Computed values

Crystal, Symmetry, Case, Theory, Remark, Highest-frequency Γ mode without LO–TO splitting [cm⁻¹]
RhCu2In, P4/mmm, +1.2% uniaxial strain along [001], SevenNet-l3i5 (machine-learned potential), without LO-TO splitting, 197